Simulation summary

compound, symmetry, system, theory, remark, work function [eV]
CoAl2, P-3m1, "(11-20) surface, 6.9 Å film", r2SCAN meta-GGA, doubtful, 4.2
MnFeGe4, I422, "(100) surface, 5.8 Å film", DFT (PBEsol), -, 4.4